Calculated properties

[r2SCAN meta-GGA] Ti3Ru4Al [Pmmm]: reflectivity at 450 nm = 59 %, reflectivity at 550 nm = 57 %, reflectivity at 633 nm = 57 %, reflectivity at 650 nm = 57 %
[r2SCAN meta-GGA] Fe3S8 [R-3] (remark: metallic, and in good metals electrons carry most of the heat): Pugh ratio (K/G) = 1.19, longitudinal wave speed c_L = 7.28 km s⁻¹, v_t = 4.58 km s⁻¹, Debye velocity = 5.04 km s⁻¹, T_D = 608 K, theoretical minimum κ_L = 1.5 W/mK
[r2SCAN+U+rVV10] LiTl2CrCl6 [P-3m1]: magnitude of C_Q(Cl) = 19.3 MHz, Cl NQR frequency ν_NQR (highest line) = 9.70 MHz
[r2SCAN meta-GGA] Sc8Cu2In [C2/m]: mean-field estimate of the ordering temperature = 45 K, Weiss constant θ = 44 K, spin-wave bandwidth = 130 meV
[r2SCAN meta-GGA] CaLaY [I4mm]: resistivity–mean free path product along the worst axis = 32.7 ×10⁻¹⁶ Ω m²
[r2SCAN meta-GGA] YPt4 [Imma]: density of states at the Fermi level with spin-orbit coupling = 0.67 per eV per atom, cohesive energy E_c including the spin-orbit interaction = 5.73 eV/atom
[r2SCAN meta-GGA] CaMo2Ge2C [P4/mmm]: magnitude of C_Q(Mo) = 9.87 MHz, Mo NQR frequency ν_NQR (highest line) = 2.75 MHz, electric field gradient V_zz at Ge = 1.26 ×10²¹ V/m², Ge quadrupolar asymmetry parameter η_Q = 0.00, magnitude of C_Q(Ge) = 5.98 MHz, Ge NQR frequency ν_NQR (highest line) = 0.996 MHz
[r2SCAN+rVV10] Ba2ScPaS6 [P2_1/c]: energy separation between the two highest valence bands = 0.00 eV
[r2SCAN meta-GGA] Sc3Cu2Ge4 [C2/m]: avg. Im ε_inter for λ from 800 to 2500 nm = 27
[r2SCAN meta-GGA] Sc5Au4Ga [P4/mmm]: V/N = 19.3 Å^3/atom
[r2SCAN + spin-orbit coupling] C16H12O5Zn [P2/c]: valence-band spin splitting = 0.00 meV, α (VB spin splitting) = 0.00 eV Å, magnitude of the conduction-band spin splitting = 0.00 meV, spin-splitting coefficient α for conduction electrons = 0.00 eV Å
[HSE06 hybrid DFT] CuPuCl6 [C2/m]: calculated minimum direct energy gap = 2.71 eV
[r2SCAN meta-GGA] Na2ZnGeO4 [Pc]: number of 3d electrons per zinc atom in filled states = 9.9, normalized first moment of the occupied Zn 3d projected density of states about the VBM = -3.73 eV, number of 4s electrons per germanium atom in filled states = 0.5, normalized first moment of the occupied Ge 4s projected density of states about the VBM = -6.54 eV, number of 4p electrons per germanium atom in filled states = 1.0, normalized first moment of the occupied Ge 4p projected density of states about the VBM = -3.43 eV
[r2SCAN meta-GGA] LaIrAl11 [C2/m]: NN Al–Al separation = 2.59 angstrom, NN Ir–Al separation = 2.59 angstrom, NN La–Al separation = 3.30 angstrom
[r2SCAN meta-GGA] Pt2AlCrO8 [Immm]: small-sphere absorption in water over the 400–700 nm range = 6.9 μm²/μm³, small-sphere absorption in water over the 700–1350 nm range = 9.0 μm²/μm³
[r2SCAN+rVV10] C8H9NO4S [P-1]: m*_DOS (electrons) = 7.4 m₀, conduction-band effective DOS at 300 K = 5.1e+20 cm^-3, spacing of the two lowest CBs = 0.16 eV, effective mass (holes) = 4.3 m₀, m_dh* = 5.7 m₀, effective density of states in the valence band at 300 K = 3.4e+20 cm^-3
[r2SCAN meta-GGA] Ra2La4CuPtO10 [Cmmm]: formation energy relative to the convex hull = 0.0 meV atom⁻¹, cohesive energy of the solid = 6.01 eV/atom, density = 8.33 g/cc, ΔH_f (incl. SOC) = -2.860 eV/atom
[r2SCAN+rVV10] ZnInGaTe2S2 [C2]: normalized first moment of the occupied Ga 4s projected density of states about the VBM = -7.52 eV, number of 4p electrons per gallium atom in filled states = 1.8, number of 5s electrons per tellurium atom in filled states = 1.7, normalized first moment of the occupied Te 5s projected density of states about the VBM = -10.76 eV, number of 5p electrons per tellurium atom in filled states = 4.4, normalized first moment of the occupied Te 5p projected density of states about the VBM = -2.23 eV
[r2SCAN meta-GGA] La3Rh7P2 [Cmmm]: elastic constant C44 = 46.3 GPa, elastic constant C55 = 71.3 GPa, elastic constant C66 = 56.5 GPa
[r2SCAN+rVV10] Er6CoTe2 [Amm2]: mean atoms-in-molecules (AIM) basin volume for Er = 20.9 Å^3, mean atoms-in-molecules (AIM) basin volume for Co = 27.7 Å^3, mean atoms-in-molecules (AIM) basin volume for Te = 36.3 Å^3
[r2SCAN meta-GGA] Ti5Fe4Cu [P4/mmm]: net magnetization = 0.04 Bohr magnetons per atom
[r2SCAN+U+rVV10 shifted to the HSE06 gap] Cs2SrVCl6 [Fm-3m]: refractive index n (λ → ∞) = 1.70, electronic dielectric constant = 2.88, real part of the complex refractive index at 589 nm = 1.72, Abbe's number = 46, direct optical absorption onset E_onset at 1 μm⁻¹ = 5.27 eV, calculated E_onset − E_g = 0.96 eV
[r2SCAN+rVV10] GeSiTe3 [P-31m]: electric field gradient V_zz at Ge = 1.55 ×10²¹ V/m², Ge quadrupolar asymmetry parameter η_Q = 0.00, magnitude of C_Q(Ge) = 7.33 MHz, Ge NQR frequency ν_NQR (highest line) = 1.22 MHz, electric field gradient V_zz at Si = -2.24 ×10²¹ V/m², Si quadrupolar asymmetry parameter η_Q = 0.00
[r2SCAN+rVV10] Cs2AuI4 [P4/mmm]: m*_DOS (electrons) = 3.1 m₀, conduction-band effective DOS at 300 K = 1.4e+20 cm^-3, energy separation to the next conduction band of the same spin = 1.67 eV, effective mass (holes) = 1.5 m₀, m_dh* = 2.7 m₀, effective density of states in the valence band at 300 K = 1.1e+20 cm^-3
[HSE06 hybrid DFT] PbCe4S8 [C2/m]: maximum absolute site-projected moment within Ce spheres = 0.97 μB
[r2SCAN+U] Rb2Np(PO4)2 [P-3]: ΔE_f = -2.85 eV/atom
[r2SCAN shifted to the HSE06 gap] Sr2PdTiO6 [I4/m]: refractive index for 589 nm light polarised normal to the c axis = 2.76, refractive index n in the crystallographic c direction at λ = 589 nm = 2.70
[r2SCAN meta-GGA] NbVC2 [R-3m]: resistivity–mean free path product along the worst axis = 11.1 ×10⁻¹⁶ Ω m²
[r2SCAN meta-GGA] TiNiRuPt [Pmmm]: interband contribution to ε_2 at 3 eV = 29, interband contribution to ε_2 at 5 eV = 6.8
[r2SCAN meta-GGA] RuAsSe [P21]: m_e*[010] = 0.71 m₀, electron effective mass at 4° from the normal to the ab plane = 1.5 m₀, electron m* at 4° relative to the a axis = 1.7 m₀
[r2SCAN meta-GGA] Pd3Au2Sb [Cmmm] (remark: metallic, and in good metals electrons carry most of the heat): Pugh ratio (K/G) = 7.13, longitudinal wave speed c_L = 3.48 km s⁻¹, v_t = 1.20 km s⁻¹, Debye velocity = 1.36 km s⁻¹, T_D = 158 K, theoretical minimum κ_L = 0.50 W/mK
[r2SCAN meta-GGA] HfRhCu [Cmcm]: color coordinate L* = 77, a* = 2, color parameter b* = 4, CIELAB chroma C* = 4